Simulation summary

PET-OMat-S (machine-learned potential) predicts that a neutral missing Co atom (6-fold site) in NbCo<sub>5</sub> [No. 216] (Nb-rich limit, 24-atom supercell) has a formation energy E<sub>f</sub> of 1.13 eV. r2SCAN gives a neutral C interstitial in Fe3Co4 [I4/mmm] (35-atom cell, Fe-rich) a formation energy E<sub>f</sub> of 2.20 eV. GAM predicts that a neutral Al self-interstitial in La<sub>2</sub>Pt<sub>4</sub>AlSi<sub>3</sub> [No. 21] (30-atom cell, μ<sub>i</sub> = μ<sub>i</sub>(pure element)) (remark: doubtful: it includes the strain energy of another functional's geometry) has a formation energy E<sub>f</sub> of 2.76 eV. PET-OMat-S (machine-learned potential) predicts that a neutral missing Li atom (site 1 of 4) in Li<sub>4</sub>CuCl<sub>5</sub> [No. 160] (40-atom cell, μ<sub>i</sub> = μ<sub>i</sub>(pure element)) has a formation energy E<sub>f</sub> of 3.32 eV. r2SCAN predicts that a neutral B interstitial in Zr2PbO2 [I4/mmm] (25-atom cell, from the pure elements) has a formation energy E<sub>f</sub> of 0.84 eV. PBEsol predicts that a neutral Br vacancy in K2IrBr6 [Fm-3m] (36-atom cell, from the pure elements) has a formation energy E<sub>f</sub> of 1.29 eV. PBEsol gives a neutral Al-on-Mg antisite defect in MgGa<sub>2</sub>Al<sub>2</sub> [No. 139] (45-atom cell, μ<sub>i</sub> = μ<sub>i</sub>(pure element)) a formation energy E<sub>f</sub> of 0.95 eV. r2SCAN+SOC gives a neutral missing Ge atom in MgSc<sub>2</sub>Ge<sub>2</sub> [No. 127] (30-atom cell, μ<sub>i</sub> = μ<sub>i</sub>(pure element)) (remark: doubtful: it includes the strain energy of another functional's geometry) a formation energy E<sub>f</sub> of 2.33 eV. HSE06 predicts that a neutral missing Al atom (next to 6 Al, 3 Ga and 3 Zn) in Zn<sub>2</sub>Ga<sub>2</sub>Al<sub>3</sub> [No. 2] (28-atom cell, μ<sub>i</sub> = μ<sub>i</sub>(pure element)) (remark: doubtful: it includes the strain energy of another functional's geometry) has a formation energy E<sub>f</sub> of 0.26 eV. PBEsol gives a neutral missing Sn atom in CsKZnSn [No. 40] (32-atom cell, μ<sub>i</sub> = μ<sub>i</sub>(pure element)) a formation energy E<sub>f</sub> of 1.83 eV. r2SCAN+SOC gives a neutral Ga-on-Zn antisite defect in LaZnGa<sub>3</sub> [No. 107] (25-atom cell, μ<sub>i</sub> = μ<sub>i</sub>(pure element)) a formation energy E<sub>f</sub> of 0.07 eV. r2SCAN+rVV10 predicts that a neutral missing Ag atom in NiAgS<sub>4</sub> [No. 13] (24-atom cell, μ<sub>i</sub> = μ<sub>i</sub>(pure element)) has a formation energy E<sub>f</sub> of 0.86 eV. HSE06 predicts that a neutral Cu vacancy in Ca3Cu2Zn2Sb4 [P-3m1] (44-atom cell, from the pure elements) (remark: doubtful: it includes the strain energy of another functional's geometry) has a formation energy E<sub>f</sub> of 0.50 eV. r2SCAN+D3(BJ) predicts that a neutral Sn-on-Se antisite defect (site 2 of 3) in TaSn<sub>4</sub>S<sub>7</sub>Se<sub>3</sub> [No. 156] (45-atom cell, μ<sub>i</sub> = μ<sub>i</sub>(pure element)) has a formation energy E<sub>f</sub> of 1.46 eV. PBEsol predicts that a neutral missing Pt atom in Pt<sub>2</sub>Pd<sub>3</sub> [No. 139] (Pd-rich limit, 25-atom supercell) has a formation energy E<sub>f</sub> of 1.34 eV. r2SCAN predicts that a neutral O interstitial in Ba2SrV2O8 [R-3m] (26-atom cell, from the pure elements) has a formation energy E<sub>f</sub> of 3.35 eV. HSE06+D3(BJ) gives a neutral Se vacancy (site 2 of 4) in NbW2ReSe8 [Imm2, No. 44] (24-atom supercell, referenced to the pure elements) (remark: doubtful: it includes the strain energy of another functional's geometry) a formation energy E<sub>f</sub> of 3.71 eV. PBEsol gives a neutral missing Ni atom (8-fold site) in Ni<sub>6</sub>AuCu<sub>2</sub>Sn<sub>3</sub> [No. 139] (24-atom cell, μ<sub>i</sub> = μ<sub>i</sub>(pure element)) a formation energy E<sub>f</sub> of 0.23 eV. r2SCAN+rVV10 predicts that a neutral S self-interstitial in GeBi<sub>4</sub>S<sub>7</sub> [No. 8] (36-atom cell, μ<sub>i</sub> = μ<sub>i</sub>(pure element)) has a formation energy E<sub>f</sub> of 0.76 eV. r2SCAN predicts that a neutral missing Au atom in AuAl [No. 129] (Al-rich limit, 32-atom supercell) has a formation energy E<sub>f</sub> of 0.55 eV. SevenNet-0 (machine-learned potential) predicts that a neutral missing Pd atom (9-fold site) in CaPd<sub>4</sub>Al<sub>6</sub> [No. 187] (33-atom cell, μ<sub>i</sub> = μ<sub>i</sub>(pure element)) has a formation energy E<sub>f</sub> of 2.19 eV. rVV10 predicts that a neutral missing Se atom (site 3 of 4) in MoVS<sub>2</sub>Se<sub>2</sub> [No. 6] (24-atom cell, μ<sub>i</sub> = μ<sub>i</sub>(pure element)) has a formation energy E<sub>f</sub> of 1.60 eV. r2SCAN gives a neutral missing Ni atom (12-fold site) in VNi<sub>5</sub>In [No. 123] (28-atom cell, μ<sub>i</sub> = μ<sub>i</sub>(pure element)) a formation energy E<sub>f</sub> of 1.88 eV. r2SCAN gives a neutral W-on-Mo antisite defect in Nb<sub>2</sub>W<sub>2</sub>MoC<sub>5</sub> [No. 156] (40-atom cell, μ<sub>i</sub> = μ<sub>i</sub>(pure element)) a formation energy E<sub>f</sub> of 0.00 eV.